vacancy on the C sublattice near the nitrided SiO2/4H-SiC interface on the polar faces, 3.8 Å into the 4H-SiC from interface 1, the Si face, (0001), of 4H-SiC against nitrided SiO2, at a site bonded to 4 Si | HSE06 (remark: one site in one model) | net spin magnetic moment in charge state +2 0.00 Bohr magnetons | shortest distance between Si atoms on opposite sides of the vacancy, charge state +2 3.23 angstrom
Ga dangling bond (backed by three N) with added NH2 near the interface of Al2SiO5 on GaN(0001), 0.8 Å into the GaN from interface 1, the Ga face, (0001), of GaN against Al2SiO5 | HSE06 (remark: one site in one model; the passivant also bonds to other atoms; its depth differs with its charge) | net spin magnetic moment in charge state 0 0.00 Bohr magnetons
C_O-F complex near the a-SiO2/a-InGaZnO4 interface, 4.0 Å into the amorphous InGaZnO4 from interface 1 | HSE06 (remark: one site in one model) | net spin magnetic moment in charge state +3 0.00 Bohr magnetons
arsenic dangling bond with three Ga neighbours plus an added F atom, near the interface of a HfO2 on GaAs(110) stack, 1.1 Å into the GaAs from interface 2, the lower (110) face of GaAs against HfO2 | HSE06 (remark: one site in one model; the passivant also bonds to other atoms) | net spin magnetic moment in charge state 0 0.00 Bohr magnetons | d(F–As), shortest bond of the F atom, q = 0 1.875 angstrom | IAO charge of the F atom, charge state 0 -0.45 e